Simulation summary

At the PBE level, a Ta dopant on a Zr site (site 2 of 2) in ordered ZrGe$_{0.5}$Si$_{0.5}$O$_4$ in I$\bar{4}$ (on 1 of 4 sublattice sites) shows a substitution energy of 3.5 eV.